Computed values

Compound; Space group; System; Theory; Remark; Result
WTaPd4; P4/mmm; -; DFT-r2SCAN; -; volume per atom 15.4 Å³ per atom
Mo2Ge; P4/nmm; -; DFT-HSE06; without LO-TO splitting; highest Γ-point phonon frequency 276 cm⁻¹
K3NaTe2; P-4m2; -; r2SCAN+D4; -; theoretical energy gap 2.51 eV
Ag5ScF8; C2/m; -; DFT-PBEsol; -; "crystal density 5.686 g/cc; average distance from each atom to its closest neighbor 2.160 Å; lattice parameter a 9.648 Å; unit-cell parameter b 7.330 Å; unit-cell parameter c 6.993 Å; ∠(a, c) of the conventional cell 119.6 degrees"
Ti2TaSb; P4/mmm; at the lattice parameters of Ti2TaBi; DFT (LDA); -; "mean density of states in a window of roughly ±0.2 eV centred on E_F 0.709 states/eV per atom; average band velocity magnitude at E_F 3.392 10⁵ m/s"
Mg2Hg3SeTe4; R3m; -; MACE-MPA-0 (machine-learned potential); -; E_f -0.47 eV atom⁻¹
CsC2O2; C2/m; ε_[010] = -2.4%, uniaxial; MS1; -; "strain energy 1.110 meV per atom; longitudinal stress in uniaxial tension (+) or compression (−) -0.603 GPa"
NbBSe; R-3m; -; r2SCAN+D3(BJ); -; E_f -0.93 eV atom⁻¹
BaCa4Mg; P4/mmm; -; DFT-PBEsol; -; "phonon-induced electrical resistivity parallel to the basal plane at 300 K 39.43 μΩ·cm; phonon-induced electrical resistivity in the c direction at 300 K 66.57 μΩ·cm; λ 0.335; electronic MFP λ_e (T = 300 K) 6.252 nm"
InB4N3P2; Cm; -; DFT (LDA); -; volume per atom 9.7 Å³ per atom
L12 Ni3Ge; -; -; PBEsol+DMFT; -; "largest long-lived d-shell local moment in the paramagnetic state 0.076 Bohr magnetons; largest instantaneous d-shell magnetic moment 1.004 Bohr magnetons; m*/m_band 1.547"
PtNi5; P-6m2; +1.5% biaxial strain in the (0001) plane; PET-OMat-S (machine-learned potential); -; "strain energy 6.191 meV per atom; average in-plane stress (σ_xx + σ_yy)/2 (tensile > 0) 5.371 GPa"